Relaxed structures from a DFT study of these cases:
- an O vacancy with added 2 H near the interface of amorphous SiO2 on amorphous InGaZnO4
- an O vacancy near the interface of amorphous SiO2 on amorphous InGaZnO4

They can include metastable forms and reference structures, such as a clean host or a free molecule. Learned potentials proposed many of the starting structures, and made any amorphous part.

A periodic cell (Ga20H2In20O149Si35Zn20, charge +2), relaxed in r2SCAN:
246
Lattice="11 0 0 0 11 0 0 0 26.3236" pbc="T T T"
O 6.95 4.554 0.05
Si 9.362 10.064 0.029
O 4.767 10.339 0.069
Zn 8.825 2.03 0.178
O 7.673 9.988 0.171
O 9.853 0.537 0.32
O 6.806 1.9 0.352
Zn 0.452 5.882 0.476
O 1.599 7.512 0.487
O 4.699 3.74 0.561
Ga 6.317 0.168 0.722
O 2.142 2.532 0.72
O 2.118 10.428 0.807
In 5.442 5.827 0.904
O 9.533 5.98 1.005
O 6.682 7.501 1.115
O 10.082 9.067 1.112
H 9.81 3.141 1.236
In 8.687 7.645 1.803
Ga 1.014 8.835 1.818
Zn 3.1 3.86 1.913
O 1.116 4.784 2.116
In 1.953 1.029 2.213
Ga 10.765 3.519 2.439
O 6.108 10.812 2.486
O 4.332 5.436 2.65
Zn 4.658 9.426 2.67
O 2.792 8.475 2.82
O 0.058 7.532 3
O 0.801 10.304 3.112
O 6.124 2.869 3.161
H 8.867 4.81 3.218
O 0.469 2.094 3.312
O 3.567 10.966 3.332
O 3.212 2.567 3.43
Zn 1.2 6.113 3.539
O 8.27 8.608 3.589
O 9.361 4.098 3.664
Zn 7.938 2.642 3.788
Ga 5.521 4.498 3.778
Zn 3.827 7.061 3.789
Zn 7.512 10.355 3.819
In 5.122 1.221 4.011
O 6.987 5.602 3.978
Ga 2.295 9.867 4.148
O 8.642 0.901 4.174
O 5.238 8.307 4.26
In 10.689 0.64 4.677
Zn 6.936 7.492 4.72
In 10.04 8.13 4.742
O 2.517 6.169 4.885
Ga 2.6 2.23 5.165
O 6.279 10.91 5.285
O 1.785 0.581 5.375
O 4.763 4.538 5.46
O 7.216 3.054 5.681
O 2.682 9.005 5.683
O 10.641 9.811 5.716
In 7.964 5.033 5.811
O 8.583 7.003 5.767
O 4.301 1.878 5.929
O 0.237 6.925 6.041
Zn 5.153 9.321 6.032
O 1.834 3.591 6.19
Ga 3.152 4.973 6.281
In 7.924 1.159 6.434
O 10.101 1.806 6.369
Ga 1.925 7.517 6.482
Zn 10.913 3.523 6.701
Ga 5.528 3.361 6.752
O 6.251 7.906 7.015
O 9.512 4.776 7.22
In 2.005 10.444 7.24
O 3.056 6.386 7.421
Ga 10.123 6.581 7.503
O 8.256 10.417 7.478
O 6.639 4.841 7.61
Zn 10.116 9.708 7.599
O 4.254 10.09 7.597
O 6.117 1.735 7.698
Ga 4.488 0.893 7.751
O 3.982 3.871 7.918
Ga 7.574 8.771 7.955
O 1.529 8.559 8.11
O 2.72 1.245 8.156
O 9.275 8.03 8.273
Zn 5.643 6.637 8.414
Zn 10.289 1.504 8.476
O 8.475 2.18 8.513
Ga 2.402 2.992 8.525
O 0.338 10.919 8.479
O 0.531 3.195 8.73
Ga 7.88 3.939 8.733
O 0.43 6.035 8.752
In 2.272 6.955 9.393
Ga 6.749 1.424 9.504
O 4.315 7.621 9.527
O 6.874 9.085 9.65
Ga 10.757 4.627 9.703
O 4.966 0.675 9.759
Zn 4.795 4.099 9.918
O 8.923 4.92 9.901
In 4.776 9.573 9.855
O 6.561 3.271 9.963
Zn 0.899 9.66 10.043
O 3.101 2.998 10.287
O 6.245 6.07 10.399
O 3.456 5.53 10.586
O 2.812 10.098 10.784
O 7.624 0.682 10.914
O 10.282 10.392 10.864
In 8.354 9.636 11.011
In 3.111 1.099 11.071
O 1.343 7.986 11.059
Ga 7.896 5.845 11.227
O 0.51 4.958 11.342
Ga 4.751 6.709 11.343
O 9.732 2.532 11.421
Zn 2.335 4.259 11.568
O 8.919 7.307 11.669
Ga 10.553 0.923 11.891
In 7.711 2.604 11.92
O 1.248 1.638 12.001
O 4.772 8.504 12.034
O 5.659 2.502 12.366
In 0.12 6.915 12.359
Zn 10.519 3.851 12.637
O 7.573 4.63 12.576
In 2.685 8.931 12.76
O 7.585 9.481 12.934
O 3.568 1.101 13.127
O 4.556 5.723 13.073
O 9.889 0.065 13.443
O 2.179 6.873 13.377
O 2.441 4.183 13.489
Si 5.083 1.532 13.573
O 10.188 5.519 13.637
Zn 8.495 7.863 13.593
Ga 5.749 9.188 13.556
O 5.912 0.135 13.665
O 10.39 8.4 13.687
O 1.343 10.174 13.739
Zn 7.88 0.179 13.942
In 5.935 4.227 13.932
Si 3.108 5.639 13.91
In 1.877 2.065 14.042
O 8.192 2.111 14.066
O 10.827 2.697 14.146
Si 10.817 9.892 14.152
O 6.586 7.696 14.384
O 4.062 9.203 14.511
O 5.09 2.536 14.811
Si 9.455 2.573 15.014
Si 9.751 5.486 15.198
O 8.634 6.673 15.413
O 3.44 5.674 15.488
O 9.097 4.057 15.566
O 6.368 5.273 15.578
Si 6.976 6.723 15.638
O 10.369 10.027 15.719
O 2.068 2.058 16.015
O 0.055 5.752 16.093
Si 4.038 9.698 16.08
O 9.735 1.562 16.235
O 5.378 10.586 16.256
O 7.889 10.799 16.386
O 2.733 10.548 16.471
Si 9.502 0.017 16.654
Si 3.594 5.135 17.02
O 6.632 7.432 17.041
O 4.382 3.75 17.067
O 4.197 8.477 17.111
Si 6.507 0.194 17.215
Si 2.454 1.013 17.152
O 6.304 1.789 17.373
O 2.089 4.979 17.615
Si 0.582 5.558 17.601
Si 4.957 2.532 17.93
Si 5.247 7.521 17.885
O 3.783 1.419 18.009
O 4.453 6.125 17.978
O 1.254 0.895 18.227
O 9.877 10.773 18.192
O 0.568 7.032 18.273
O 10.573 4.583 18.414
O 6.502 10.529 18.691
Si 10.888 0.727 19.043
O 10.063 2.105 19.24
O 5.733 8.096 19.331
O 5.367 3.096 19.403
O 2.605 8.161 19.575
Si 10.337 3.62 19.686
Si 1.167 7.421 19.707
Si 5.883 9.631 19.88
O 4.361 10.01 20.307
O 3.13 4.018 20.417
O 0.217 0.078 20.477
O 0.176 8.434 20.487
O 0.655 3.566 20.609
Si 4.714 3.875 20.638
O 9.107 4.176 20.615
O 1.382 6.076 20.573
O 5.259 5.396 20.825
Si 3.335 8.883 20.834
Si 1.782 4.599 21.057
O 6.74 9.815 21.235
Si 0.611 9.766 21.312
O 4.032 7.705 21.729
O 2.189 9.655 21.676
O 4.989 3.06 22.013
Si 4.997 6.444 22.024
Si 8.838 4.007 22.194
O 6.458 7.005 22.39
O 7.586 3.038 22.473
O 1.922 4.694 22.671
O 10.847 9.829 22.72
O 8.89 8.056 22.766
Si 6.761 10.402 22.758
O 6.091 0.872 22.877
O 10.218 3.509 22.886
Si 6.147 2.471 22.956
O 8.523 5.43 22.977
O 8.342 10.625 23.104
Si 7.843 6.908 23.154
O 4.374 5.593 23.294
Si 9.437 9.473 23.357
O 6.081 9.413 23.825
Si 2.936 5.067 23.855
O 5.853 2.956 24.492
Si 10.595 3.516 24.455
O 2.37 6.35 24.701
O 0.734 2.423 24.795
O 2.991 3.722 24.791
O 7.583 6.952 24.779
O 9.681 9.342 24.948
O 2.975 0.944 25.135
O 9.104 3.242 25.117
O 10.881 4.995 25.113
O 2.875 9.104 25.055
Si 2.243 2.401 25.412
In 8.71 5.322 25.547
In 6.202 8.472 25.591
Si 2.793 7.584 25.661
Si 3.171 10.492 25.881
Si 6.005 3.237 26.067
O 4.347 7.284 26.143

A periodic cell (Ga20H2In20O149Si35Zn20, charge +2), relaxed in r2SCAN:
246
Lattice="11 0 0 0 11 0 0 0 26.3236" pbc="T T T"
O 4.78 10.28 0.004
O 6.993 4.541 0.063
O 7.629 9.973 0.132
O 6.598 1.909 0.393
O 4.687 3.912 0.496
Zn 0.478 5.884 0.496
O 1.604 7.552 0.528
Ga 6.291 0.187 0.661
O 2.259 2.538 0.687
O 2.164 10.458 0.804
In 5.517 5.868 0.921
O 9.578 6.091 0.997
O 6.732 7.535 1.128
O 10.065 9.297 1.125
Zn 9.697 1.806 1.41
In 8.738 7.765 1.8
Ga 1.058 8.938 1.818
Zn 3.168 3.974 1.872
O 1.217 4.862 2.114
In 2.161 1.1 2.207
O 6.097 10.808 2.435
Ga 10.911 3.508 2.48
O 4.394 5.527 2.672
Zn 4.705 9.476 2.78
O 2.791 8.572 2.882
O 0.035 7.683 3.004
O 0.871 10.443 3.091
O 9.025 1.037 3.161
O 6.317 3.062 3.155
H 9.008 4.876 3.188
O 3.445 2.656 3.343
O 3.642 0.044 3.424
Zn 1.14 6.212 3.514
O 0.908 2.301 3.6
O 8.261 8.724 3.592
Zn 7.732 10.585 3.554
O 9.479 4.269 3.786
Ga 5.599 4.611 3.815
Zn 3.785 7.075 3.758
In 5.249 1.405 3.893
Zn 8.091 2.632 3.895
O 7.007 5.778 4.026
Ga 2.329 9.976 4.212
O 5.174 8.343 4.376
In 10.712 0.72 4.513
Zn 6.94 7.625 4.768
In 10.009 8.281 4.762
O 2.446 6.224 4.885
O 6.826 0.514 4.988
Ga 2.501 2.311 4.978
O 1.798 0.595 5.406
O 4.73 4.636 5.458
O 7.191 3.222 5.737
In 8.102 5.108 5.724
O 10.557 9.997 5.743
O 4.288 1.932 5.803
O 9.801 2.042 5.823
O 8.593 7.137 5.843
O 2.661 9.056 5.758
O 0.184 7.088 6.055
Zn 4.735 8.864 6.225
O 1.835 3.557 6.259
Ga 3.088 5.013 6.254
Ga 1.853 7.583 6.533
In 7.926 1.338 6.605
Zn 10.761 3.373 6.793
Ga 5.533 3.504 6.757
O 6.207 7.841 7.057
O 9.525 4.884 7.256
In 1.792 10.574 7.28
Ga 4.445 0.904 7.377
O 2.98 6.433 7.415
Ga 10.044 6.723 7.491
O 8.075 10.492 7.52
Zn 9.942 9.952 7.631
O 4.362 10.113 7.615
O 6.624 4.919 7.673
O 6.02 1.782 7.759
O 3.973 3.919 7.904
Ga 7.486 8.814 7.954
O 2.777 1.227 8.13
O 1.527 8.69 8.185
O 9.233 8.178 8.31
O 8.608 2.333 8.413
Ga 2.376 2.986 8.409
Zn 5.731 6.581 8.514
O 0.169 0.118 8.556
O 0.502 3.232 8.71
Ga 7.853 3.982 8.733
O 0.389 6.194 8.746
Zn 10.153 1.599 9.344
In 2.284 6.967 9.414
O 4.323 7.594 9.52
Ga 6.483 1.42 9.579
Ga 10.759 4.731 9.601
O 6.815 9.039 9.674
In 4.714 9.566 9.827
Zn 4.736 4.072 9.862
O 4.893 0.614 10.002
O 6.532 3.272 9.969
O 8.93 4.868 9.951
Zn 0.861 9.607 10.029
O 3.034 2.977 10.221
O 6.283 6.08 10.477
O 3.468 5.516 10.59
O 7.695 0.702 10.727
O 2.733 10.062 10.789
O 10.289 10.333 10.942
In 3.081 1.075 11.049
In 8.327 9.621 10.961
O 1.329 7.934 11.086
O 9.819 2.314 11.302
O 0.504 4.918 11.28
Ga 7.929 5.803 11.274
Ga 4.759 6.682 11.368
Zn 2.332 4.233 11.526
O 8.959 7.258 11.698
In 7.767 2.533 11.87
O 4.737 8.466 12.044
Ga 10.641 0.772 12.083
O 1.271 1.598 12.053
O 5.723 2.429 12.365
In 0.121 6.851 12.378
Zn 10.593 3.749 12.539
O 7.639 4.53 12.578
In 2.667 8.895 12.744
O 7.57 9.452 12.885
O 3.582 1.06 13.111
O 4.574 5.669 13.079
O 2.191 6.827 13.376
O 2.443 4.147 13.458
Ga 5.733 9.141 13.541
Si 5.097 1.476 13.558
O 10.239 5.4 13.616
Zn 8.494 7.854 13.578
O 9.871 10.941 13.559
O 5.915 0.078 13.685
O 10.401 8.29 13.78
O 1.321 10.104 13.765
In 5.964 4.158 13.9
Si 3.12 5.596 13.904
Zn 7.862 0.095 14.009
O 8.22 2.031 14.002
In 1.952 2.072 14.065
O 10.826 2.587 14.053
Si 10.827 9.775 14.252
O 6.608 7.672 14.379
O 4.053 9.167 14.51
O 5.069 2.494 14.787
Si 9.473 2.495 14.962
Si 9.764 5.401 15.167
O 8.637 6.579 15.372
O 9.116 3.967 15.53
O 6.356 5.225 15.543
O 3.426 5.62 15.486
Si 6.985 6.665 15.615
O 10.395 9.927 15.82
O 2.028 2.019 16.041
O 0.046 5.672 16.094
Si 4.037 9.662 16.076
O 9.766 1.493 16.189
O 5.372 10.56 16.252
O 7.891 10.777 16.359
O 2.731 10.508 16.476
Si 9.506 10.973 16.673
Si 3.589 5.095 17.02
O 6.647 7.366 17.025
O 4.372 3.706 17.06
O 4.217 8.438 17.099
Si 6.504 0.166 17.203
Si 2.436 0.966 17.168
O 6.292 1.758 17.371
O 2.086 4.939 17.623
Si 0.579 5.521 17.604
Si 4.942 2.494 17.934
Si 5.263 7.477 17.872
O 3.767 1.381 18.014
O 4.458 6.087 17.967
O 1.233 0.834 18.24
O 0.578 7.012 18.238
O 9.824 10.782 18.229
O 10.574 4.577 18.459
O 6.525 10.492 18.67
Si 10.869 0.712 19.071
O 10.072 2.105 19.264
O 5.753 8.065 19.312
O 5.342 3.061 19.405
O 2.615 8.136 19.546
Si 10.336 3.615 19.732
Si 1.175 7.402 19.674
Si 5.89 9.602 19.858
O 4.363 9.989 20.258
O 0.183 8.418 20.448
O 0.194 0.061 20.504
O 3.111 3.974 20.457
O 1.388 6.057 20.539
O 0.638 3.559 20.674
Si 4.699 3.835 20.651
O 9.114 4.164 20.676
O 5.234 5.36 20.821
Si 3.342 8.865 20.802
Si 1.776 4.598 21.082
O 6.73 9.812 21.216
Si 0.612 9.732 21.305
O 2.195 9.632 21.646
O 4.06 7.7 21.696
O 4.991 3.015 22.015
Si 5.001 6.426 22.01
Si 8.832 3.954 22.248
O 6.483 6.934 22.366
O 7.587 2.974 22.485
O 1.897 4.754 22.692
O 10.856 9.748 22.717
O 8.9 7.974 22.76
Si 6.761 10.368 22.752
O 6.097 0.838 22.934
Si 6.139 2.444 22.985
O 10.174 3.404 22.975
O 8.518 5.356 23.071
O 8.354 10.563 23.071
Si 7.836 6.851 23.187
O 4.359 5.618 23.294
Si 9.434 9.399 23.337
O 6.09 9.342 23.782
Si 2.943 5.064 23.869
O 5.862 3.014 24.483
Si 10.615 3.401 24.523
O 3.038 3.675 24.721
O 0.807 2.365 24.791
O 2.363 6.286 24.802
O 7.561 6.927 24.801
O 9.653 9.273 24.935
O 2.843 9.074 25.043
O 3.026 0.908 25.095
O 10.794 4.895 25.17
O 9.207 3.01 25.321
H 9.008 2.048 25.422
Si 2.322 2.368 25.384
In 8.714 5.308 25.614
In 6.187 8.479 25.596
Si 2.799 7.572 25.7
Si 3.196 10.459 25.848
Si 5.994 3.256 26.078
O 4.355 7.3 26.169
O 9.614 0.676 26.263
Si 9.29 10.122 26.256

A periodic cell (Ga20H2In20O149Si35Zn20, charge +4), relaxed in r2SCAN:
246
Lattice="11 0 0 0 11 0 0 0 26.3236" pbc="T T T"
Si 9.398 9.873 0
O 4.358 7.526 0.148
O 10.227 0.304 0.181
Zn 0.935 5.786 0.199
O 7.795 10.183 0.189
O 4.634 4.045 0.508
O 1.51 7.713 0.494
Ga 6.347 0.324 0.682
O 6.5 2.122 0.652
O 2.39 2.525 0.683
In 5.5 5.952 0.991
O 3.04 10.577 1.018
O 6.915 7.461 1.121
O 9.89 8.839 1.148
Zn 9.457 1.89 1.236
O 9.594 5.536 1.437
Zn 3.108 4.07 1.89
O 1.391 5.076 1.94
Ga 0.629 8.649 1.976
In 2.033 1.143 2.143
H 6.153 2.836 2.16
In 8.666 7.289 2.275
O 5.769 10.921 2.391
O 10.936 2.518 2.463
Ga 10.758 4.385 2.499
Zn 4.124 9.648 2.512
O 0.649 10.632 2.686
O 8.638 1.067 2.846
O 4.474 5.545 2.783
O 2.216 8.52 2.997
O 6.062 3.012 3.131
O 3.099 2.698 3.346
O 10.586 7.668 3.331
Zn 7.421 10.557 3.439
Zn 3.449 7.049 3.577
O 3.236 0.033 3.675
O 7.98 8.757 3.736
O 7.192 5.975 3.784
In 4.909 1.286 3.951
Ga 5.744 4.747 3.992
O 4.815 8.454 3.992
In 10.468 1.028 4.061
Zn 7.751 2.308 4.217
O 10.229 4.88 4.221
Ga 1.761 9.934 4.172
Zn 0.526 6.295 4.447
Zn 6.505 7.659 4.598
O 6.721 0.696 4.942
O 2.318 6.468 5.016
Ga 2.534 2.642 5.119
In 9.624 8.659 5.075
O 1.252 1.362 5.207
O 0.043 10.144 5.171
O 6.958 3.771 5.385
In 8.492 5.211 5.396
O 9.306 2.038 5.516
O 4.639 4.825 5.496
O 4.184 2.023 5.811
O 2.506 9.401 5.834
Zn 4.519 9.054 5.858
O 8.504 7.199 6.177
O 0.046 7.335 6.234
Ga 3.053 5.329 6.332
O 1.889 3.853 6.352
O 5.931 7.79 6.553
O 8.431 9.916 6.61
Ga 1.712 7.966 6.697
In 7.826 0.95 6.816
Ga 5.531 3.714 6.773
In 1.315 0.052 6.895
Zn 10.281 2.928 7.054
O 9.348 4.921 7.341
O 4.694 10.228 7.344
Ga 7.504 8.462 7.352
Ga 4.432 1.016 7.457
O 2.792 6.737 7.525
O 6.027 1.995 7.639
Ga 10.019 6.666 7.679
O 10.525 0.613 7.803
O 3.926 4.093 7.929
O 6.447 4.992 7.913
O 2.635 1.279 7.998
Zn 10.054 9.764 7.966
O 8.611 2.509 8.101
O 1.064 9.192 8.083
Ga 2.308 3.117 8.262
Zn 5.769 6.756 8.535
Ga 7.886 4.099 8.644
O 9.173 8.136 8.562
O 0.482 3.272 8.667
O 0.322 6.17 8.967
O 6.682 8.634 9.074
O 7.801 0.187 9.314
Zn 9.553 1.244 9.338
In 4.716 9.536 9.373
O 4.804 0.622 9.585
In 2.312 6.71 9.555
O 4.268 7.566 9.592
Zn 4.857 4.121 9.705
Ga 6.463 1.375 9.757
Ga 10.79 4.58 9.771
O 6.637 3.227 10.041
Zn 1.025 9.445 10.046
O 3.068 2.947 10.115
O 8.942 4.702 10.088
In 8.319 9.202 10.382
O 6.359 6.151 10.542
O 10.322 10.282 10.513
O 2.838 9.962 10.642
In 3.022 0.998 10.738
O 3.612 5.435 10.657
O 9.594 2 11.109
O 1.451 7.86 11.128
Ga 7.991 5.833 11.271
O 0.617 4.816 11.409
Ga 4.832 6.704 11.402
Zn 2.51 4.095 11.529
O 9.108 7.243 11.572
Ga 10.618 0.649 11.811
O 6.431 1.277 11.766
O 1.299 1.348 11.943
In 7.91 2.842 11.924
O 4.806 8.431 12.128
O 7.567 9.466 12.331
In 0.189 6.8 12.381
O 3.839 0.834 12.726
O 7.595 4.709 12.683
In 2.798 8.861 12.74
Si 5.396 1.192 13.08
O 4.592 5.756 13.145
Zn 0.444 3.973 13.243
Zn 8.587 8.086 13.321
O 9.965 10.833 13.335
Zn 7.971 0.088 13.4
O 2.424 4.232 13.451
O 2.2 6.893 13.47
Ga 5.777 9.095 13.596
O 10.475 8.292 13.718
O 8.35 1.963 13.848
O 5.415 2.6 13.808
O 10.354 5.481 13.766
O 1.417 10.12 13.814
In 1.981 1.271 13.941
Si 3.131 5.647 13.948
O 6.058 10.933 13.889
O 10.969 2.386 14.094
In 6.025 4.455 14.074
Si 10.866 9.769 14.217
O 6.975 7.88 14.417
O 4.104 9.113 14.577
Si 9.534 2.413 14.896
Si 9.834 5.364 15.308
O 9.119 3.907 15.385
O 3.491 5.587 15.513
O 8.823 6.587 15.641
O 6.426 5.501 15.66
Si 7.216 6.873 15.734
O 10.396 9.968 15.739
O 2.445 1.877 15.753
O 9.69 1.455 16.171
O 0.136 5.352 16.24
Si 4.069 9.576 16.166
O 5.382 10.478 16.383
O 2.747 10.419 16.549
O 7.929 10.633 16.581
Si 9.514 10.939 16.712
O 4.571 3.645 16.908
Si 3.73 5.022 17.029
Si 2.556 0.963 17.079
O 6.721 7.589 17.078
O 4.191 8.32 17.152
Si 6.54 0.088 17.308
O 6.35 1.702 17.379
O 2.261 4.783 17.686
Si 0.732 5.335 17.739
Si 5.024 2.474 17.934
Si 5.322 7.452 17.921
O 1.244 1.086 18.002
O 3.816 1.398 18.002
O 4.643 5.988 17.964
O 0.742 6.884 18.225
O 10.022 10.755 18.218
O 10.776 4.443 18.699
O 6.467 10.507 18.807
Si 0.065 0.706 19.029
O 5.322 3.088 19.403
O 5.769 8.011 19.378
O 10.213 2.004 19.465
Si 1.236 7.327 19.69
O 2.731 7.958 19.666
Si 10.463 3.5 19.983
Si 5.908 9.538 19.958
O 0.655 10.988 20.34
O 0.244 8.404 20.375
O 4.393 9.875 20.434
O 3.139 4.044 20.537
O 1.281 5.989 20.581
Si 4.711 3.774 20.722
O 9.198 3.99 20.897
Si 3.429 8.686 20.945
O 0.707 3.488 21.015
O 5.363 5.229 21.014
Si 1.814 4.626 21.222
Si 0.744 9.674 21.261
O 6.821 9.71 21.267
O 4.196 7.557 21.835
O 2.246 9.382 21.798
O 4.915 2.833 22.029
Si 5.162 6.315 22.187
Si 8.819 3.824 22.455
O 6.645 6.792 22.543
O 7.459 2.994 22.613
O 10.862 9.844 22.591
O 2.01 4.993 22.784
O 9.042 7.922 22.767
Si 6.83 10.266 22.794
O 6.106 0.707 22.984
Si 6.058 2.312 23.036
O 8.406 10.528 23.127
O 8.673 5.275 23.222
Si 8.037 6.786 23.308
Si 9.519 9.381 23.298
O 9.969 3.105 23.352
O 4.511 5.571 23.52
O 6.258 9.142 23.781
Si 3.033 5.117 23.996
O 5.711 2.799 24.562
O 2.966 3.673 24.735
Si 10.551 3.26 24.844
O 7.888 6.954 24.936
O 9.795 9.264 24.906
O 3.09 0.92 25.035
O 0.777 2.205 24.986
O 2.512 6.309 25.043
O 2.954 9.181 25.099
O 10.888 4.847 25.192
Si 2.358 2.334 25.404
H 10.722 0.635 25.734
In 6.437 8.514 25.669
In 8.815 5.222 25.823
Si 2.852 7.736 25.846
Si 3.543 10.548 25.797
O 5.179 10.415 25.919
O 9.374 2.99 25.962
Si 5.904 3.344 26.057
O 6.896 4.641 26.218

A periodic cell (Ga20H2In20O149Si35Zn20, charge +4), relaxed in r2SCAN:
246
Lattice="11 0 0 0 11 0 0 0 26.3236" pbc="T T T"
O 10.181 0.323 0.021
O 7.052 4.559 0.047
O 4.371 7.467 0.047
O 7.768 10.105 0.115
Zn 0.82 5.781 0.197
O 4.76 3.966 0.468
O 1.562 7.673 0.494
Ga 6.335 0.233 0.626
O 6.733 1.971 0.567
O 2.575 2.403 0.615
O 2.716 10.485 0.771
In 5.561 5.903 0.973
O 6.873 7.492 1.016
Zn 9.348 1.886 1.126
O 9.647 5.925 1.061
O 9.969 8.98 1.149
O 1.476 4.872 1.725
Zn 3.262 4.01 1.764
H 9.741 5.255 1.759
In 1.812 1.043 1.95
In 8.673 7.526 2.039
Ga 0.819 8.632 1.991
Zn 4.026 9.684 2.138
O 5.751 10.659 2.295
O 10.988 2.114 2.364
O 4.432 5.521 2.688
O 8.595 1.037 2.757
Ga 0.671 3.759 2.925
O 0.658 10.386 2.912
O 2.568 8.586 2.957
O 5.702 2.894 3.154
O 10.755 7.592 3.171
O 3.267 0.202 3.317
O 2.316 2.912 3.442
Zn 7.433 10.374 3.374
Zn 7.47 2.295 3.724
O 7.988 8.601 3.661
O 7.161 5.54 3.83
Zn 3.631 7.051 3.751
In 4.992 1.107 3.945
Ga 5.574 4.593 3.883
O 10.406 4.7 3.878
In 10.341 0.874 4.134
Ga 2.051 10.079 4.181
Zn 0.593 6.195 4.295
O 5.065 8.057 4.565
O 6.819 0.558 4.789
O 2.375 6.046 4.786
In 9.717 8.393 4.871
Zn 6.803 7.249 4.967
O 1.303 0.805 5.196
Ga 2.412 2.319 5.206
In 8.698 4.702 5.239
O 9.582 2.311 5.493
O 4.658 4.613 5.489
O 9.961 10.291 5.483
O 7.095 3.305 5.562
O 4.04 1.595 5.737
O 8.651 6.802 5.714
O 2.353 9.36 5.817
O 0.153 7.289 6.055
Zn 4.722 8.803 6.244
Ga 3.015 5.133 6.278
O 1.878 3.591 6.417
In 7.809 1.423 6.474
Ga 5.579 3.725 6.848
Ga 1.688 7.925 6.808
O 6.282 7.806 7.073
Zn 10.456 2.8 7.236
In 1.453 10.899 7.179
O 9.435 4.83 7.297
O 2.853 6.647 7.39
Ga 9.89 6.693 7.394
Ga 4.403 0.839 7.498
Zn 9.714 10.172 7.47
O 5.923 1.921 7.614
O 4.529 10.039 7.63
O 7.798 10.701 7.635
O 6.561 4.987 7.797
O 3.959 4.081 7.944
O 10.72 0.732 7.977
O 9.178 8.343 7.994
Ga 7.382 8.937 7.978
O 2.697 1.263 8.102
O 8.613 2.429 8.233
O 1.322 9.082 8.261
Ga 2.38 3.087 8.39
Ga 7.962 4.13 8.627
Zn 5.778 6.628 8.59
O 0.303 6.376 8.729
O 0.568 3.369 8.779
Ga 6.54 1.454 9.418
In 2.311 6.857 9.485
O 4.311 7.588 9.541
Zn 9.632 1.272 9.567
Ga 10.789 4.838 9.579
O 6.857 8.998 9.747
O 4.926 0.644 9.78
O 6.641 3.26 9.924
Zn 4.829 4.089 9.868
In 4.748 9.554 9.852
O 8.964 4.923 9.971
O 3.136 2.979 10.195
Zn 0.986 9.569 10.167
O 7.845 0.718 10.499
O 6.3 6.086 10.534
O 3.495 5.501 10.652
O 10.377 10.549 10.704
O 2.834 10.103 10.858
In 8.428 9.57 10.991
In 3.192 1.121 11.071
O 1.428 7.921 11.119
O 0.55 4.981 11.274
Ga 7.966 5.842 11.294
O 9.791 2.354 11.35
Ga 4.786 6.668 11.434
Zn 2.338 4.157 11.521
O 9.012 7.318 11.682
In 7.741 2.564 11.831
O 1.358 1.699 12.03
Ga 10.735 0.886 12.103
O 4.806 8.468 12.06
O 5.726 2.349 12.277
In 0.235 6.841 12.443
Zn 10.581 3.81 12.525
O 7.671 4.553 12.589
In 2.773 8.911 12.82
O 7.651 9.474 12.892
O 3.621 1.059 13.146
O 4.628 5.667 13.123
O 2.261 6.84 13.425
O 9.925 10.908 13.438
Si 5.152 1.469 13.544
O 2.472 4.157 13.457
Zn 8.573 7.861 13.607
Ga 5.808 9.137 13.559
O 5.962 0.065 13.669
O 10.287 5.425 13.653
O 1.377 10.145 13.721
O 10.478 8.303 13.771
Si 3.17 5.582 13.937
Zn 7.908 0.098 14.047
O 8.243 2.018 13.973
O 10.841 2.574 14.003
In 6.048 4.192 13.951
In 1.995 2.111 14.086
Si 10.89 9.803 14.216
O 6.702 7.683 14.386
O 4.131 9.14 14.533
O 5.181 2.51 14.754
Si 9.491 2.5 14.93
Si 9.807 5.395 15.209
O 8.711 6.6 15.417
O 9.11 3.967 15.487
O 3.472 5.563 15.514
O 6.415 5.259 15.588
Si 7.057 6.693 15.651
O 10.448 9.981 15.771
O 2.083 2.032 16.057
Si 4.099 9.663 16.094
O 9.809 1.519 16.165
O 0.075 5.572 16.169
O 5.433 10.569 16.236
O 7.95 10.788 16.329
O 2.783 10.513 16.44
Si 9.564 0.002 16.661
O 6.693 7.408 17.041
O 4.468 3.686 17.113
Si 3.648 5.055 17.056
O 4.268 8.457 17.134
Si 6.567 0.155 17.199
Si 2.495 0.956 17.165
O 6.359 1.741 17.41
O 2.148 4.866 17.658
Si 0.648 5.473 17.672
Si 5.306 7.474 17.89
O 3.828 1.345 18.014
Si 5.004 2.458 17.987
O 4.502 6.085 17.974
O 1.3 0.798 18.239
O 0.702 7 18.221
O 9.877 10.807 18.215
O 10.657 4.587 18.614
O 6.6 10.437 18.64
Si 10.948 0.683 19.084
O 10.206 2.093 19.334
O 5.804 8.029 19.34
O 5.366 2.969 19.491
O 2.735 8.152 19.557
Si 1.312 7.383 19.654
Si 10.396 3.592 19.86
Si 5.99 9.57 19.854
O 4.49 9.983 20.325
O 3.083 3.781 20.521
O 1.565 6.011 20.456
O 0.306 8.353 20.472
O 0.265 10.993 20.502
Si 4.673 3.706 20.733
O 9.132 4.029 20.81
Si 3.454 8.854 20.833
O 0.611 3.609 20.918
O 5.139 5.253 20.906
Si 1.845 4.593 21.133
O 6.897 9.785 21.169
Si 0.717 9.682 21.31
O 4.155 7.679 21.734
O 2.296 9.617 21.671
Si 5.064 6.384 22.045
O 4.947 2.9 22.118
O 6.602 6.788 22.286
Si 8.833 3.809 22.371
O 7.52 2.924 22.549
O 2.024 4.928 22.711
O 9.002 7.876 22.687
O 10.956 9.684 22.731
Si 6.875 10.28 22.717
O 6.148 0.709 22.974
Si 6.117 2.316 23.05
O 8.459 10.483 23.093
O 8.594 5.258 23.159
Si 7.923 6.779 23.152
O 10.01 3.143 23.278
Si 9.522 9.291 23.289
O 4.482 5.685 23.436
O 6.25 9.148 23.666
Si 3.043 5.115 23.921
O 5.871 2.824 24.584
O 3.066 3.676 24.681
Si 10.607 3.309 24.768
O 7.678 6.905 24.773
O 3.081 0.889 24.853
O 2.945 9.082 24.944
O 9.718 9.101 24.902
O 0.845 2.282 24.955
O 2.469 6.269 24.975
O 10.876 4.914 25.056
Si 2.445 2.331 25.321
H 10.618 0.667 25.549
In 8.772 5.229 25.525
In 6.319 8.474 25.546
Si 3.429 10.497 25.623
Si 2.852 7.668 25.766
O 9.443 3.034 25.899
O 5.051 10.361 25.927
Si 6.074 3.255 26.124
Si 9.382 9.866 26.256
